Relaxed structures from a DFT study of a neutral B atom on Ga's site in H-covered GaP(001)-2×2

They can include metastable forms and reference structures, such as a clean host or a free molecule. Learned potentials proposed many of the starting structures, and made any amorphous part.

A slab (BGa55H16P64), relaxed in r2SCAN+rVV10 with the first 28 atoms held:
136
Lattice="10.8736 0 0 0 10.8736 0 0 0 32.5" pbc="T T F"
H 0.59 0.59 6
H 6.027 0.59 6
H 2.128 2.128 6
H 7.565 2.128 6
H 4.846 4.846 6
H 10.283 4.846 6
H 0.59 6.027 6
H 6.027 6.027 6
H 2.128 7.565 6
H 7.565 7.565 6
H 4.846 10.283 6
H 10.283 10.283 6
P 1.359 1.359 6.929
P 6.796 1.359 6.929
P 4.078 4.078 6.929
P 9.514 4.078 6.929
P 1.359 6.796 6.929
P 6.796 6.796 6.929
P 4.078 9.514 6.929
P 9.514 9.514 6.929
Ga 2.718 0 8.288
Ga 8.155 0 8.288
Ga 0 2.718 8.288
Ga 5.437 2.718 8.288
Ga 2.718 5.437 8.288
Ga 8.155 5.437 8.288
Ga 0 8.155 8.288
Ga 5.437 8.155 8.288
P 4.072 1.39 9.645
P 9.504 1.394 9.646
P 1.391 4.072 9.646
P 6.831 4.067 9.645
P 4.068 6.83 9.646
P 9.509 6.827 9.646
P 1.394 9.504 9.646
P 6.827 9.509 9.646
Ga 0.027 0.027 10.974
Ga 5.464 0.028 10.988
Ga 2.776 2.775 11.027
Ga 8.212 2.776 11.04
Ga 0.028 5.465 10.987
Ga 5.465 5.463 10.974
Ga 2.775 8.212 11.039
Ga 8.213 8.213 11.027
P 1.393 1.392 12.337
P 6.83 6.829 12.337
P 6.828 1.395 12.36
P 4.13 4.126 12.374
P 9.565 4.129 12.392
P 1.393 6.83 12.36
P 4.127 9.565 12.392
P 9.565 9.565 12.374
Ga 8.196 0.041 13.724
Ga 2.744 0.054 13.724
Ga 0.055 2.745 13.721
Ga 5.476 2.761 13.732
Ga 2.762 5.475 13.723
Ga 8.183 5.493 13.724
Ga 0.039 8.198 13.727
Ga 5.491 8.181 13.721
P 4.1 1.412 15.088
P 9.565 1.392 15.082
P 1.415 4.102 15.079
P 6.831 4.131 15.088
P 4.13 6.825 15.081
P 9.539 6.852 15.087
P 6.849 9.541 15.08
P 1.39 9.566 15.086
Ga 5.473 0.032 16.406
Ga 8.205 2.765 16.414
Ga 0.042 5.473 16.4
Ga 2.764 8.196 16.407
Ga 0.036 0.041 16.475
Ga 2.756 2.76 16.482
Ga 5.48 5.481 16.478
Ga 8.195 8.204 16.48
P 6.839 1.395 17.74
P 1.401 6.833 17.743
P 4.123 4.116 17.847
P 9.567 4.122 17.761
P 4.118 9.546 17.759
P 1.388 1.403 17.856
P 6.834 6.85 17.856
P 9.553 9.56 17.854
Ga 5.517 2.713 19.15
Ga 2.73 5.514 19.148
Ga 0.077 8.155 19.15
Ga 2.784 -0.001 19.151
Ga 8.157 0.084 19.163
Ga 0 2.796 19.187
Ga 8.242 5.459 19.152
Ga 5.439 8.236 19.188
P 4.175 1.325 20.5
P 9.469 1.467 20.546
P 6.903 4.066 20.485
P 1.374 4.175 20.525
P 9.618 6.792 20.526
P 4.057 6.873 20.534
P 1.441 9.497 20.512
P 6.776 9.638 20.538
Ga 0.02 0.033 21.713
Ga 2.785 2.742 21.711
Ga 5.485 5.44 21.708
Ga 8.197 8.218 21.717
Ga 0.063 5.475 22.019
Ga 2.745 8.2 22.019
Ga 5.472 0.073 22.064
Ga 8.146 2.787 22.056
P 1.411 1.378 22.977
P 4.225 4 23.035
P 6.856 6.813 22.974
P 9.493 9.617 23.036
P 9.596 4.106 23.446
P 6.645 1.598 23.537
P 1.398 6.845 23.461
P 4.136 9.509 23.454
B 5.238 2.952 24.382
Ga 2.779 0.285 24.529
Ga 3 5.38 24.523
Ga 8.123 5.633 24.543
Ga 8.324 0.07 24.621
Ga 0.155 2.532 24.572
Ga 5.56 7.909 24.57
Ga 10.67 8.298 24.591
P 6.141 4.479 25.427
P 2.153 3.439 25.633
P 3.919 2.052 25.665
P 7.434 8.928 25.694
P 0.8 10.244 25.701
P 4.714 6.148 25.943
P 10.079 0.92 26.008
P 8.989 7.339 25.993
H 6.404 3.958 26.715
H 1.944 3.713 27.004
H 7.07 9.211 27.031
H 1.098 9.894 27.039

A slab (BGa55H16P64), relaxed in r2SCAN+rVV10 with the first 28 atoms held:
136
Lattice="10.8736 0 0 0 10.8736 0 0 0 32.5" pbc="T T F"
H 0.59 0.59 6
H 6.027 0.59 6
H 2.128 2.128 6
H 7.565 2.128 6
H 4.846 4.846 6
H 10.283 4.846 6
H 0.59 6.027 6
H 6.027 6.027 6
H 2.128 7.565 6
H 7.565 7.565 6
H 4.846 10.283 6
H 10.283 10.283 6
P 1.359 1.359 6.929
P 6.796 1.359 6.929
P 4.078 4.078 6.929
P 9.514 4.078 6.929
P 1.359 6.796 6.929
P 6.796 6.796 6.929
P 4.078 9.514 6.929
P 9.514 9.514 6.929
Ga 2.718 0 8.288
Ga 8.155 0 8.288
Ga 0 2.718 8.288
Ga 5.437 2.718 8.288
Ga 2.718 5.437 8.288
Ga 8.155 5.437 8.288
Ga 0 8.155 8.288
Ga 5.437 8.155 8.288
P 4.071 1.391 9.645
P 9.505 1.394 9.646
P 1.391 4.071 9.645
P 6.829 4.07 9.647
P 4.07 6.829 9.647
P 9.508 6.828 9.645
P 1.394 9.505 9.646
P 6.828 9.508 9.645
Ga 0.027 0.027 10.977
Ga 5.465 0.027 10.984
Ga 2.775 2.775 11.027
Ga 8.211 2.777 11.037
Ga 0.028 5.464 10.984
Ga 5.464 5.464 10.983
Ga 2.777 8.211 11.037
Ga 8.213 8.213 11.027
P 1.393 1.394 12.341
P 6.834 6.834 12.345
P 6.829 1.393 12.354
P 4.124 4.124 12.379
P 9.565 4.129 12.388
P 1.393 6.829 12.354
P 4.129 9.565 12.388
P 9.564 9.564 12.376
Ga 8.194 0.043 13.723
Ga 2.749 0.051 13.723
Ga 0.051 2.748 13.723
Ga 5.475 2.752 13.727
Ga 2.752 5.475 13.727
Ga 8.191 5.493 13.726
Ga 0.043 8.194 13.723
Ga 5.492 8.19 13.727
P 4.107 1.401 15.091
P 9.562 1.393 15.081
P 1.4 4.107 15.091
P 6.829 4.126 15.073
P 4.127 6.829 15.075
P 9.555 6.849 15.091
P 1.394 9.561 15.079
P 6.848 9.555 15.091
Ga 5.476 0.039 16.441
Ga 8.195 2.765 16.408
Ga 0.039 5.476 16.441
Ga 2.764 8.196 16.408
Ga 0.041 0.038 16.461
Ga 2.756 2.757 16.466
Ga 5.477 5.475 16.456
Ga 8.203 8.205 16.466
P 1.397 1.396 17.835
P 6.83 1.436 17.773
P 4.117 4.116 17.823
P 9.52 4.126 17.778
P 1.436 6.83 17.774
P 6.84 6.839 17.819
P 4.126 9.52 17.778
P 9.56 9.559 17.839
Ga 2.797 0.005 19.142
Ga 8.163 0.085 19.139
Ga 0 2.792 19.139
Ga 0.08 8.157 19.142
Ga 5.505 2.78 19.184
Ga 2.786 5.509 19.183
Ga 8.174 5.453 19.185
Ga 5.449 8.169 19.183
P 4.18 1.347 20.494
P 9.47 1.486 20.497
P 1.351 4.175 20.478
P 9.61 6.776 20.494
P 1.481 9.476 20.488
P 6.781 9.606 20.478
P 6.712 4.245 20.62
P 4.243 6.713 20.631
Ga 0.041 0.041 21.668
Ga 2.822 2.829 21.673
B 5.483 5.473 21.694
Ga 8.128 8.134 21.673
Ga 5.49 0.03 21.987
Ga 8.128 2.828 21.974
Ga 0.052 5.466 21.987
Ga 2.81 8.147 21.975
P 4.288 4.288 22.814
P 6.669 6.668 22.813
P 1.426 1.428 22.933
P 9.528 9.53 22.934
P 6.845 1.408 23.402
P 9.549 4.112 23.402
P 1.41 6.838 23.402
P 4.118 9.547 23.403
Ga 5.289 2.888 24.448
Ga 8.068 5.668 24.448
Ga 2.696 0.259 24.505
Ga 0.107 2.539 24.513
Ga 3.037 5.436 24.455
Ga 5.52 7.919 24.455
Ga 10.697 8.261 24.505
Ga 8.417 10.849 24.514
P 2.065 3.518 25.547
P 7.439 8.891 25.547
P 0.771 10.185 25.63
P 6.198 4.758 25.656
P 10.078 0.879 25.942
P 3.636 1.961 25.852
P 8.996 7.32 25.852
P 4.63 6.326 25.961
H 1.79 3.922 26.874
H 7.035 9.166 26.875
H 6.543 4.414 26.983
H 1.108 9.848 26.961

A slab (BGa55H16P64), relaxed in r2SCAN+rVV10 with the first 28 atoms held:
136
Lattice="10.8736 0 0 0 10.8736 0 0 0 32.5" pbc="T T F"
H 0.59 0.59 6
H 6.027 0.59 6
H 2.128 2.128 6
H 7.565 2.128 6
H 4.846 4.846 6
H 10.283 4.846 6
H 0.59 6.027 6
H 6.027 6.027 6
H 2.128 7.565 6
H 7.565 7.565 6
H 4.846 10.283 6
H 10.283 10.283 6
P 1.359 1.359 6.929
P 6.796 1.359 6.929
P 4.078 4.078 6.929
P 9.514 4.078 6.929
P 1.359 6.796 6.929
P 6.796 6.796 6.929
P 4.078 9.514 6.929
P 9.514 9.514 6.929
Ga 2.718 0 8.288
Ga 8.155 0 8.288
Ga 0 2.718 8.288
Ga 5.437 2.718 8.288
Ga 2.718 5.437 8.288
Ga 8.155 5.437 8.288
Ga 0 8.155 8.288
Ga 5.437 8.155 8.288
P 4.072 1.39 9.645
P 9.503 1.396 9.648
P 1.39 4.072 9.645
P 6.833 4.066 9.648
P 4.067 6.831 9.647
P 9.509 6.827 9.645
P 1.395 9.504 9.647
P 6.826 9.509 9.645
Ga 0.027 0.028 10.972
Ga 5.464 0.027 10.988
Ga 2.776 2.776 11.022
Ga 8.213 2.776 11.048
Ga 0.029 5.465 10.988
Ga 5.465 5.464 10.972
Ga 2.776 8.213 11.043
Ga 8.212 8.213 11.022
P 1.394 1.395 12.334
P 6.831 6.831 12.334
P 6.826 1.389 12.364
P 4.127 4.127 12.368
P 9.569 4.133 12.398
P 1.393 6.829 12.362
P 4.129 9.566 12.397
P 9.564 9.564 12.368
Ga 8.196 0.031 13.726
Ga 2.744 0.059 13.724
Ga 0.063 2.746 13.726
Ga 5.468 2.759 13.726
Ga 2.763 5.473 13.724
Ga 8.184 5.5 13.725
Ga 0.035 8.199 13.724
Ga 5.496 8.18 13.724
P 4.092 1.419 15.093
P 9.566 1.389 15.072
P 1.426 4.1 15.093
P 6.826 4.13 15.071
P 4.134 6.821 15.079
P 9.537 6.863 15.093
P 6.856 9.529 15.092
P 1.385 9.571 15.077
Ga 5.475 0.038 16.393
Ga 8.198 2.763 16.39
Ga 0.04 5.477 16.394
Ga 2.761 8.199 16.388
Ga 0.034 0.044 16.471
Ga 2.761 2.763 16.518
Ga 5.483 5.47 16.471
Ga 8.198 8.199 16.518
P 6.84 1.404 17.727
P 9.552 4.116 17.732
P 1.403 6.84 17.726
P 4.116 9.554 17.731
P 1.36 1.406 17.873
P 4.16 4.113 17.878
P 6.843 6.797 17.873
P 9.551 9.596 17.877
Ga 2.79 0.005 19.131
Ga 2.733 5.522 19.13
Ga 0.08 8.164 19.131
Ga 5.436 8.222 19.13
Ga 8.153 0.143 19.192
Ga 5.575 2.712 19.194
Ga 10.815 2.802 19.192
Ga 8.243 5.383 19.194
P 4.176 1.339 20.483
P 1.345 4.179 20.467
P 9.618 6.78 20.483
P 4.083 6.874 20.494
P 1.435 9.521 20.483
P 6.778 9.611 20.467
P 7.043 3.913 20.645
P 9.348 1.608 20.655
Ga 10.869 0.087 21.662
Ga 2.756 2.765 21.657
Ga 5.531 5.425 21.662
Ga 8.192 8.201 21.657
B 8.189 2.768 21.947
Ga 5.532 0.077 21.97
Ga 0.006 5.424 21.97
Ga 2.752 8.205 21.989
P 1.414 1.385 22.934
P 4.107 4.138 22.934
P 6.818 6.85 22.934
P 9.572 9.543 22.935
P 6.998 1.566 23.206
P 9.391 3.959 23.206
P 1.378 6.81 23.408
P 4.147 9.579 23.409
Ga 8.432 0.023 24.447
Ga 0.061 2.525 24.446
Ga 5.312 2.842 24.443
Ga 8.115 5.645 24.443
Ga 2.699 0.252 24.522
Ga 2.976 5.419 24.528
Ga 5.539 7.981 24.528
Ga 10.705 8.258 24.521
P 2.016 3.479 25.583
P 6.204 4.753 25.615
P 7.478 8.941 25.583
P 0.764 10.193 25.635
P 10.067 0.89 25.919
P 3.628 1.933 25.885
P 9.024 7.33 25.884
P 4.639 6.318 25.95
H 1.693 3.787 26.925
H 6.557 4.401 26.938
H 7.169 9.264 26.925
H 1.088 9.868 26.973

A slab (BGa55H16P64), relaxed in r2SCAN+rVV10 with the first 28 atoms held:
136
Lattice="10.8736 0 0 0 10.8736 0 0 0 32.5" pbc="T T F"
H 0.59 0.59 6
H 6.027 0.59 6
H 2.128 2.128 6
H 7.565 2.128 6
H 4.846 4.846 6
H 10.283 4.846 6
H 0.59 6.027 6
H 6.027 6.027 6
H 2.128 7.565 6
H 7.565 7.565 6
H 4.846 10.283 6
H 10.283 10.283 6
P 1.359 1.359 6.929
P 6.796 1.359 6.929
P 4.078 4.078 6.929
P 9.514 4.078 6.929
P 1.359 6.796 6.929
P 6.796 6.796 6.929
P 4.078 9.514 6.929
P 9.514 9.514 6.929
Ga 2.718 0 8.288
Ga 8.155 0 8.288
Ga 0 2.718 8.288
Ga 5.437 2.718 8.288
Ga 2.718 5.437 8.288
Ga 8.155 5.437 8.288
Ga 0 8.155 8.288
Ga 5.437 8.155 8.288
P 4.069 1.388 9.649
P 9.505 1.395 9.643
P 1.39 4.07 9.643
P 6.833 4.071 9.649
P 4.068 6.831 9.643
P 9.508 6.826 9.648
P 1.395 9.505 9.648
P 6.826 9.508 9.643
Ga 0.026 0.03 10.973
Ga 5.463 0.021 10.988
Ga 2.768 2.773 11.028
Ga 8.219 2.778 11.04
Ga 0.03 5.462 10.986
Ga 5.466 5.472 10.976
Ga 2.778 8.211 11.038
Ga 8.21 8.214 11.025
P 1.38 1.396 12.347
P 6.831 1.392 12.347
P 6.827 6.843 12.347
P 4.127 4.129 12.362
P 9.577 4.125 12.4
P 1.397 6.826 12.354
P 4.131 9.553 12.4
P 9.561 9.569 12.368
Ga 8.194 0.044 13.719
Ga 2.743 0.05 13.713
Ga 5.476 2.76 13.706
Ga 2.766 5.472 13.72
Ga 8.187 5.494 13.713
Ga 0.039 8.197 13.707
Ga 0.052 2.744 13.76
Ga 5.492 8.185 13.76
P 4.105 1.414 15.059
P 9.525 1.395 15.108
P 1.451 4.096 15.102
P 6.828 4.127 15.058
P 4.137 6.79 15.104
P 9.545 6.856 15.068
P 1.387 9.561 15.066
P 6.846 9.582 15.107
Ga 0.033 0.036 16.45
Ga 5.472 0.102 16.436
Ga 8.136 2.766 16.442
Ga 0.048 5.477 16.378
Ga 2.761 8.19 16.384
Ga 2.819 2.753 16.505
Ga 5.487 5.416 16.499
Ga 8.2 8.207 16.457
P 9.555 4.12 17.711
P 1.434 6.802 17.721
P 4.119 9.558 17.711
P 1.399 1.4 17.809
P 6.835 6.837 17.809
P 9.535 9.578 17.827
P 6.673 1.564 17.879
P 4.285 3.954 17.964
Ga 2.853 0.066 19.101
Ga 8.112 0.132 19.113
B 5.513 2.723 19.104
Ga 0.004 2.796 19.11
Ga 8.178 5.389 19.101
Ga 2.787 5.457 19.117
Ga 0.084 8.148 19.106
Ga 5.436 8.228 19.11
P 4.334 1.519 20.295
P 6.718 3.906 20.284
P 9.591 6.749 20.446
P 1.486 9.524 20.432
P 6.784 9.61 20.448
P 9.498 1.458 20.464
P 1.348 4.174 20.453
P 4.061 6.893 20.468
Ga 0.055 0.032 21.633
Ga 2.814 2.772 21.589
Ga 5.473 5.415 21.589
Ga 8.197 8.191 21.632
Ga 5.497 0.1 21.895
Ga 8.118 2.76 21.896
Ga 0.043 5.471 21.954
Ga 2.746 8.215 21.956
P 1.453 1.393 22.877
P 4.114 4.124 22.938
P 6.845 6.784 22.875
P 9.561 9.549 22.917
P 9.52 4.108 23.336
P 4.132 9.591 23.336
P 6.829 1.409 23.392
P 1.394 6.843 23.386
Ga 0.118 2.541 24.431
Ga 5.549 7.972 24.43
Ga 2.705 0.263 24.495
Ga 5.252 2.834 24.518
Ga 2.971 5.425 24.507
Ga 8.129 5.687 24.492
Ga 10.695 8.263 24.505
Ga 8.416 10.85 24.487
P 2.015 3.495 25.598
P 6.196 4.769 25.62
P 7.463 8.914 25.576
P 0.774 10.194 25.6
P 10.088 0.901 25.88
P 3.584 1.929 25.93
P 4.636 6.353 25.903
P 9.03 7.351 25.912
H 1.644 3.81 26.926
H 7.081 9.232 26.9
H 1.107 9.878 26.938
H 6.528 4.454 26.958

A slab (BGa55H16P64), relaxed in r2SCAN+rVV10 with the first 28 atoms held:
136
Lattice="10.8736 0 0 0 10.8736 0 0 0 32.5" pbc="T T F"
H 0.59 0.59 6
H 6.027 0.59 6
H 2.128 2.128 6
H 7.565 2.128 6
H 4.846 4.846 6
H 10.283 4.846 6
H 0.59 6.027 6
H 6.027 6.027 6
H 2.128 7.565 6
H 7.565 7.565 6
H 4.846 10.283 6
H 10.283 10.283 6
P 1.359 1.359 6.929
P 6.796 1.359 6.929
P 4.078 4.078 6.929
P 9.514 4.078 6.929
P 1.359 6.796 6.929
P 6.796 6.796 6.929
P 4.078 9.514 6.929
P 9.514 9.514 6.929
Ga 2.718 0 8.288
Ga 8.155 0 8.288
Ga 0 2.718 8.288
Ga 5.437 2.718 8.288
Ga 2.718 5.437 8.288
Ga 8.155 5.437 8.288
Ga 0 8.155 8.288
Ga 5.437 8.155 8.288
P 9.501 1.397 9.643
P 6.831 4.067 9.638
P 4.067 6.831 9.638
P 1.397 9.501 9.642
P 4.076 1.382 9.652
P 1.382 4.076 9.651
P 9.518 6.824 9.652
P 6.824 9.518 9.652
Ga 0.028 0.028 10.958
Ga 5.465 0.028 11.02
Ga 2.773 2.773 11.015
Ga 8.21 2.78 11.035
Ga 0.028 5.465 11.02
Ga 5.465 5.465 10.959
Ga 2.78 8.21 11.036
Ga 8.215 8.215 11.016
P 1.39 1.39 12.32
P 4.129 4.129 12.35
P 6.829 6.829 12.315
P 6.824 1.432 12.381
P 9.527 4.135 12.414
P 1.432 6.824 12.381
P 4.136 9.527 12.414
P 9.569 9.569 12.355
Ga 2.744 0.047 13.698
Ga 8.201 0.049 13.699
Ga 0.047 2.743 13.698
Ga 0.048 8.2 13.699
Ga 5.47 2.822 13.755
Ga 2.823 5.47 13.755
Ga 8.123 5.5 13.754
Ga 5.499 8.122 13.753
P 4.103 1.416 15.042
P 1.415 4.103 15.04
P 9.541 6.854 15.042
P 6.853 9.541 15.04
P 9.539 1.418 15.057
P 1.418 9.539 15.055
P 6.667 4.291 15.208
P 4.291 6.667 15.208
Ga 0.041 0.039 16.423
Ga 5.477 0.039 16.35
Ga 2.815 2.817 16.42
Ga 8.144 2.818 16.364
Ga 0.04 5.476 16.351
B 5.478 5.477 16.414
Ga 2.817 8.145 16.364
Ga 8.145 8.147 16.421
P 4.286 4.286 17.617
P 6.672 6.673 17.615
P 6.838 1.4 17.684
P 9.558 4.119 17.689
P 1.4 6.838 17.684
P 4.119 9.558 17.689
P 1.427 1.427 17.774
P 9.531 9.531 17.779
Ga 5.521 2.783 19.025
Ga 8.174 5.439 19.026
Ga 2.789 5.527 19.026
Ga 5.433 8.168 19.027
Ga 2.798 0.017 19.083
Ga 8.164 0.075 19.083
Ga 0.011 2.792 19.083
Ga 0.069 8.158 19.082
P 4.185 1.383 20.399
P 9.501 1.457 20.442
P 6.893 4.065 20.432
P 1.386 4.182 20.385
P 9.575 6.773 20.399
P 4.062 6.896 20.446
P 1.454 9.504 20.427
P 6.776 9.572 20.385
Ga 0.046 0.038 21.63
Ga 2.761 2.768 21.618
Ga 5.483 5.475 21.63
Ga 8.19 8.198 21.618
Ga 5.489 0.032 21.897
Ga 8.19 2.768 21.943
Ga 0.053 5.469 21.897
Ga 2.748 8.211 21.943
P 1.406 1.406 22.909
P 4.119 4.118 22.916
P 6.84 6.839 22.915
P 9.552 9.552 22.91
P 6.835 1.391 23.359
P 9.568 4.123 23.36
P 1.391 6.835 23.359
P 4.124 9.567 23.36
Ga 2.698 0.265 24.489
Ga 0.112 2.545 24.488
Ga 5.26 2.821 24.489
Ga 2.973 5.413 24.487
Ga 8.137 5.699 24.489
Ga 5.546 7.985 24.487
Ga 10.694 8.26 24.489
Ga 8.413 10.846 24.488
P 2.035 3.487 25.61
P 6.207 4.751 25.601
P 7.471 8.923 25.61
P 0.769 10.189 25.599
P 10.074 0.885 25.907
P 3.604 1.918 25.919
P 4.636 6.322 25.907
P 9.04 7.355 25.918
H 1.7 3.821 26.942
H 6.539 4.42 26.935
H 7.135 9.259 26.942
H 1.104 9.854 26.932

A slab (BGa55H16P64), relaxed in r2SCAN+rVV10 with the first 28 atoms held:
136
Lattice="10.8736 0 0 0 10.8736 0 0 0 32.5" pbc="T T F"
H 0.59 0.59 6
H 6.027 0.59 6
H 2.128 2.128 6
H 7.565 2.128 6
H 4.846 4.846 6
H 10.283 4.846 6
H 0.59 6.027 6
H 6.027 6.027 6
H 2.128 7.565 6
H 7.565 7.565 6
H 4.846 10.283 6
H 10.283 10.283 6
P 1.359 1.359 6.929
P 6.796 1.359 6.929
P 4.078 4.078 6.929
P 9.514 4.078 6.929
P 1.359 6.796 6.929
P 6.796 6.796 6.929
P 4.078 9.514 6.929
P 9.514 9.514 6.929
Ga 2.718 0 8.288
Ga 8.155 0 8.288
Ga 0 2.718 8.288
Ga 5.437 2.718 8.288
Ga 2.718 5.437 8.288
Ga 8.155 5.437 8.288
Ga 0 8.155 8.288
Ga 5.437 8.155 8.288
P 9.504 1.394 9.638
P 6.831 4.068 9.638
P 4.071 6.828 9.643
P 1.391 9.507 9.643
P 4.062 1.394 9.651
P 1.4 4.068 9.651
P 9.505 6.836 9.651
P 6.831 9.499 9.651
Ga 0.024 0.03 10.97
Ga 5.461 0.024 10.974
Ga 8.212 2.776 11.025
Ga 0.031 5.468 10.974
Ga 5.467 5.461 10.97
Ga 2.776 8.212 11.025
Ga 2.776 2.775 11.058
Ga 8.212 8.212 11.058
P 6.829 1.392 12.333
P 1.396 6.833 12.341
P 1.355 1.4 12.358
P 4.166 4.121 12.393
P 9.565 4.129 12.368
P 6.837 6.792 12.359
P 4.125 9.562 12.376
P 9.558 9.602 12.393
Ga 2.738 0.053 13.699
Ga 8.19 0.099 13.75
Ga 2.768 5.477 13.699
Ga 0.04 8.204 13.699
Ga 5.489 8.174 13.699
Ga 5.535 2.753 13.75
Ga 10.867 2.752 13.751
Ga 8.189 5.431 13.751
P 4.104 1.416 15.043
P 1.413 4.102 15.041
P 9.539 6.85 15.043
P 6.852 9.541 15.041
P 4.156 6.799 15.056
P 1.362 9.592 15.054
P 9.396 1.557 15.201
P 6.994 3.959 15.2
Ga 5.535 0.097 16.345
Ga 10.854 5.416 16.345
Ga 10.856 0.095 16.426
Ga 2.76 2.762 16.429
B 8.197 2.761 16.362
Ga 5.533 5.418 16.426
Ga 2.761 8.198 16.355
Ga 8.197 8.199 16.429
P 7.001 1.564 17.529
P 9.391 3.953 17.532
P 1.371 6.808 17.666
P 4.147 9.584 17.67
P 1.396 1.399 17.785
P 4.122 4.12 17.79
P 6.836 6.833 17.785
P 9.556 9.559 17.79
Ga 8.171 0.141 19.027
Ga 5.572 2.728 19.026
Ga 10.815 2.783 19.027
Ga 8.226 5.384 19.026
Ga 2.805 0.005 19.077
Ga 2.717 5.521 19.077
Ga 0.079 8.148 19.077
Ga 5.435 8.236 19.077
P 4.214 1.349 20.395
P 9.497 1.458 20.448
P 6.892 4.063 20.433
P 1.307 4.167 20.38
P 9.606 6.741 20.394
P 4.054 6.901 20.437
P 1.461 9.495 20.422
P 6.789 9.648 20.381
Ga 0.049 0.032 21.62
Ga 2.755 2.763 21.567
Ga 5.476 5.478 21.619
Ga 8.193 8.2 21.567
Ga 5.493 0.036 21.924
Ga 8.186 2.77 21.945
Ga 0.045 5.461 21.924
Ga 2.749 8.207 21.944
P 1.417 1.402 22.889
P 4.101 4.117 22.889
P 6.839 6.854 22.889
P 9.553 9.538 22.889
P 6.834 1.399 23.369
P 9.556 4.121 23.369
P 1.393 6.831 23.362
P 4.125 9.562 23.362
Ga 2.699 0.264 24.48
Ga 0.117 2.54 24.472
Ga 5.249 2.827 24.473
Ga 2.971 5.409 24.478
Ga 8.128 5.707 24.473
Ga 5.547 7.984 24.478
Ga 10.691 8.256 24.479
Ga 8.415 10.838 24.472
P 2.033 3.485 25.6
P 6.2 4.755 25.579
P 7.47 8.923 25.6
P 0.772 10.183 25.584
P 10.077 0.878 25.886
P 3.603 1.919 25.91
P 4.633 6.323 25.893
P 9.036 7.353 25.909
H 1.692 3.818 26.931
H 6.539 4.416 26.909
H 7.137 9.265 26.931
H 1.105 9.85 26.917

A slab (BGa55H16P64), relaxed in r2SCAN+rVV10 with the first 28 atoms held:
136
Lattice="10.8736 0 0 0 10.8736 0 0 0 32.5" pbc="T T F"
H 0.59 0.59 6
H 6.027 0.59 6
H 2.128 2.128 6
H 7.565 2.128 6
H 4.846 4.846 6
H 10.283 4.846 6
H 0.59 6.027 6
H 6.027 6.027 6
H 2.128 7.565 6
H 7.565 7.565 6
H 4.846 10.283 6
H 10.283 10.283 6
P 1.359 1.359 6.929
P 6.796 1.359 6.929
P 4.078 4.078 6.929
P 9.514 4.078 6.929
P 1.359 6.796 6.929
P 6.796 6.796 6.929
P 4.078 9.514 6.929
P 9.514 9.514 6.929
Ga 2.718 0 8.288
Ga 8.155 0 8.288
Ga 0 2.718 8.288
Ga 5.437 2.718 8.288
Ga 2.718 5.437 8.288
Ga 8.155 5.437 8.288
Ga 0 8.155 8.288
Ga 5.437 8.155 8.288
P 4.07 1.392 9.632
P 6.831 4.067 9.632
P 9.509 6.829 9.636
P 1.393 9.502 9.635
P 9.474 1.405 9.658
P 1.42 4.063 9.659
P 4.08 6.8 9.658
P 6.814 9.542 9.659
Ga 0.018 0.03 10.947
Ga 5.459 0.085 11.018
Ga 5.469 5.409 11.003
Ga 0.036 5.462 10.962
Ga 2.78 8.203 11.014
Ga 8.208 8.222 11
Ga 2.827 2.773 11.053
Ga 8.16 2.78 11.067
P 1.392 1.394 12.297
P 1.421 6.802 12.327
P 6.828 6.83 12.299
P 9.534 9.595 12.342
P 9.566 4.127 12.354
P 4.129 9.564 12.355
P 6.67 1.558 12.48
P 4.286 3.966 12.489
Ga 2.801 0.112 13.665
Ga 8.143 0.096 13.682
Ga 0.054 2.743 13.676
B 5.473 2.765 13.669
Ga 2.816 5.421 13.679
Ga 8.127 5.436 13.665
Ga 0.038 8.199 13.667
Ga 5.492 8.182 13.677
P 4.27 1.578 14.856
P 6.665 3.962 14.855
P 9.565 1.389 15.025
P 1.415 4.104 15.021
P 4.127 6.826 15.022
P 9.514 6.827 15.004
P 6.853 9.542 15.023
P 1.416 9.592 15.003
Ga 5.484 0.1 16.272
Ga 2.824 2.77 16.346
Ga 8.136 2.754 16.278
Ga 5.469 5.412 16.341
Ga 0.031 5.479 16.324
Ga 2.757 8.207 16.33
Ga 0.049 0.034 16.397
Ga 8.202 8.191 16.403
P 9.516 4.116 17.625
P 4.124 9.597 17.625
P 1.439 1.407 17.721
P 6.836 1.399 17.671
P 1.395 6.841 17.661
P 6.83 6.798 17.721
P 4.122 4.118 17.774
P 9.562 9.552 17.769
Ga 0.001 2.793 19.017
Ga 5.439 8.231 19.018
Ga 2.802 0.013 19.061
Ga 8.167 0.077 19.069
Ga 5.513 2.719 19.076
Ga 8.23 5.441 19.061
Ga 2.722 5.521 19.066
Ga 0.077 8.155 19.076
P 4.175 1.341 20.435
P 9.51 1.463 20.413
P 6.894 4.065 20.42
P 1.331 4.171 20.397
P 9.609 6.774 20.429
P 4.063 6.91 20.412
P 1.461 9.505 20.414
P 6.779 9.598 20.399
Ga 0.047 0.041 21.612
Ga 2.746 2.766 21.608
Ga 5.48 5.484 21.607
Ga 8.189 8.198 21.613
Ga 5.489 0.022 21.928
Ga 8.195 2.77 21.928
Ga 0.049 5.463 21.93
Ga 2.754 8.21 21.931
P 1.399 1.403 22.907
P 4.111 4.127 22.893
P 6.834 6.839 22.908
P 9.554 9.558 22.899
P 6.841 1.397 23.357
P 9.557 4.117 23.371
P 1.401 6.837 23.36
P 4.121 9.554 23.37
Ga 2.694 0.261 24.485
Ga 0.108 2.54 24.491
Ga 5.258 2.829 24.468
Ga 2.977 5.413 24.484
Ga 8.129 5.696 24.486
Ga 5.545 7.977 24.492
Ga 10.696 8.264 24.478
Ga 8.416 10.848 24.485
P 2.037 3.485 25.6
P 6.202 4.75 25.594
P 7.473 8.921 25.601
P 0.767 10.188 25.598
P 10.071 0.882 25.911
P 3.609 1.919 25.901
P 4.634 6.318 25.91
P 9.043 7.353 25.905
H 1.708 3.821 26.934
H 6.532 4.403 26.925
H 7.144 9.258 26.934
H 1.101 9.847 26.929
